monoclinic CdHgZn3S5 (Pm, no. 6) was studied in hybrid DFT (HSE06) (remark: doubtful: it includes the strain energy of another functional's geometry), where its energy of mixing from Hg2Zn3S5 and Cd2Zn3S5 in the R3m structure equals -0.467 meV/atom.